Simulation summary

AlSi₆C₆NH (P3̄m1) by r2SCAN+rVV10 -> formation energy per atom -0.45 eV/atom